Simulation summary

We ran hybrid DFT (HSE06) on an O vacancy with added S near the interface of amorphous HfO2 on amorphous InGaZnO4 (0.8 Å into the amorphous InGaZnO4 from interface 1) (remark: one site in one model; a nearby site is lower; a lower state of another sort isn't counted; includes a wider rearrangement of the stack; a lower structure may be missing; the passivant doesn't stay bonded at the defect; not checked against measurements) and found that its energy required to remove the S atom to a free atom, with the Fermi level at the VBM of amorphous InGaZnO4 is 7.09 eV and its binding energy with respect to atomic S (positive = exothermic binding) at EF = EV + Eg/2 of amorphous InGaZnO4 is 4.47 eV.
When near-interfacial V_O defect with one S atom added, a-Al2O3 on a-InGaZnO4 (2.4 Å into the amorphous InGaZnO4 from interface 1) is calculated with DFT (r2SCAN) (remark: one site in one model; not checked against measurements), the detachment energy of sulfur as a free atom, with the charge state staying at +1 is 3.59 eV and the detachment energy of sulfur as a free atom, with the charge state staying at 0 is 4.94 eV.